pristine m-HfO$_{2}$($\bar{1}$11), ordered monolayer of the alcohol C8H18O (R-OH → RO* + H*, R = octyl, H* on a surface anion), surface density 2.29 molecules per nm², 1 in each cell | BEEF-vdW on rev-vdW-DF2 geometries (remark: not checked against measurements) | grafting energy per molecule from the vapour onto the ungrafted surface (favourable when negative): -1.69 eV
orthorhombic Hf0.5Zr0.5O2 between TiN(111) electrodes with 5.6 more O per nm², N atom (bonded to 6 Ti at 2.08 to 2.15 Å; 3.0 Å from the defect's centre; 1.1 Å into the electrode from the electrode's outer plane that the polarization points away from) at an O vacancy (1.3 Å outside the electrode's outer plane that the polarization points away from) in a stack | r²SCAN ΔSCF (remark: atoms' shifts narrowly missed their lab check; one small model of the interface; the oxide has a head-to-head domain wall) | N 1s core-level shift relative to the same atom in the defect-free structure: -0.09 eV
dehydrated amorphous SiO$_{2}$ with strained, exposed Si sites and 1.4 free OH/nm², C atom (in C5H9O2; bonded to 4 C) of reacted tBuCOOH (split into C5H9O2 (on Si) and H (on O)), coverage 0.69 × 10¹⁴ cm⁻² | PBEsol ΔSCF on r²SCAN+rVV10 geometries (remark: its lab check passed, but had no case like this; one small patch, and a learned potential made the glass; the surface is metastable, as it has a lower form; other products may be lower) | C 1s core ionization energy (relative to the vacuum level of the surface with no adsorbate, calibrated using one experimental peak): 291.45 eV
hexagonal La2O3 in P-3m1, F on O's site next to a vacancy of La, in its lowest form at each charge | HSE06 (remark: the supercell may bias an open shell's anisotropy; not checked against measurements) | minimum eigenvalue of the elastic dipole tensor P(q = -3), electron chemical potential at the VBM (positive for a defect that expands the host): 6.0 eV | middle of the three eigenvalues of the elastic dipole P, charge state q = -3, Fermi level pinned at the VBM, P > 0 for expansion: 11.3 eV | elastic dipole tensor, max. principal value (q = -3, E$_{F}$ at VBM, > 0 for expansion): 11.6 eV